Crystal & Symmetry & Theory & Formation enthalpy [eV atom⁻¹] \\
\hline
Ba2Bi2O2S3 & C2/m & r²SCAN+rVV10 & -1.8 \\